First-principles data

dissociation of adsorbed CH3CH2OH into adsorbed CH2CH2OH and H on Ru(0001) with 1.9 preadsorbed Cp ligands per nm², periodic surface cell of 1.59 square nanometres by harmonic transition-state theory on RPBE//rev-vdW-DF2 (remark: any barrier to entering the layer is left out) → base-10 logarithm of the reaction probability per incident gas molecule at 300 °C, if not blocked by the layer -15.6